Simulation summary

Calculations on Pt5S4 [P21/c] with r2SCAN meta-GGA yield a density of 12.08 g/cm³, an energy above competing phases of 73 meV/atom, a cohesive energy of 4.88 eV/atom and a states at Fermi level of 0.32 per eV per atom.

Calculations on Ni<sub>2</sub>AlO<sub>2</sub>(BO<sub>3</sub>) [Pbam, orthorhombic] with r2SCAN+U yield a density of 4.87 g/cm³ and an energy above competing phases of -24 meV/atom. Experimentally, Ni2AlO2(BO3) (Pbam) has a density of 4.65 g/cm³ (X-ray density, X-ray diffraction).

With r2SCAN meta-GGA, we obtain for SmGd<sub>3</sub>Al<sub>4</sub>O<sub>12</sub> (samarium gadolinium aluminum oxide) [Pm, monoclinic] a density of 7.38 g/cm³ and an energy above competing phases of 1 meV/atom.

With r2SCAN+rVV10, we obtain for Ag2InAlTe2Se2 [C2] a density of 5.56 g/cm³, an energy above competing phases of 48 meV/atom and a cohesive energy of 3.36 eV/atom.

Calculations on RbCa<sub>2</sub>As<sub>5</sub> (rubidium calcium arsenide) [Cmc2<sub>1</sub>, orthorhombic] with r2SCAN+rVV10 yield a density of 4.37 g/cm³, an energy above competing phases of 77 meV/atom and a cohesive energy of 3.34 eV/atom.

With r2SCAN meta-GGA, we obtain for Ti<sub>2</sub>CSe [P6<sub>3</sub>/mmc, hexagonal] a density of 5.78 g/cm³, an energy above competing phases of -72 meV/atom, a cohesive energy of 6.10 eV/atom and a states at Fermi level of 0.28 per eV per atom.

Calculations on BaTa<sub>4</sub>O<sub>6</sub> (barium tantalum oxide) [P4/mmm, tetragonal] with r2SCAN meta-GGA yield a density of 11.11 g/cm³, an energy above competing phases of 18 meV/atom, a cohesive energy of 7.26 eV/atom and a states at Fermi level of 0.17 per eV per atom.

With r2SCAN meta-GGA, we obtain for La<sub>4</sub>Bi<sub>3</sub>Te (lanthanum bismuth telluride) [I4/mmm, tetragonal] a density of 7.50 g/cm³, an energy above competing phases of -1 meV/atom, a cohesive energy of 4.57 eV/atom and a states at Fermi level of 0.31 per eV per atom.

With r2SCAN meta-GGA, we obtain for Ti<sub>3</sub>B<sub>3</sub>N [Cmcm, orthorhombic] a density of 4.79 g/cm³, an energy above competing phases of 20 meV/atom, a cohesive energy of 6.63 eV/atom and a states at Fermi level of 0.28 per eV per atom.

With r2SCANh, we obtain for erbium titanate [Fd-3m, cubic] a density of 7.20 g/cm³ and an energy above competing phases of -12 meV/atom. In the lab, it shows a density of 7000 kg/m³.

Calculations on Li2NiO3 [C2/m] with r2SCAN+U+rVV10 yield a density of 4.28 g/cm³ and an energy above competing phases of -45 meV/atom.

Calculations on Sr2Si5N8 [Pmn21] with r2SCAN meta-GGA yield a density of 3.90 g/cm³, an energy above competing phases of -48 meV/atom and a cohesive energy of 5.74 eV/atom.

Calculations on V<sub>7</sub>Si (vanadium silicide) [I4/mmm, tetragonal] with r2SCAN meta-GGA yield a density of 6.09 g/cm³, an energy above competing phases of 69 meV/atom and a cohesive energy of 4.87 eV/atom.

Calculations on SrSnO<sub>2</sub> (strontium tin oxide) [Pmmn, orthorhombic] with rev-vdW-DF2 yield a density of 4.73 g/cm³ and an energy above competing phases of 108 meV/atom.

With r2SCAN meta-GGA, we obtain for W<sub>3</sub>B<sub>2</sub> (tungsten boride) [P4/mbm, tetragonal] a density of 16.58 g/cm³, an energy above competing phases of 34 meV/atom, a cohesive energy of 7.53 eV/atom and a states at Fermi level of 0.40 per eV per atom.

Calculations on CrTi2O6 [C2/m] with r2SCAN+U yield a density of 4.78 g/cm³ and an energy above competing phases of 131 meV/atom.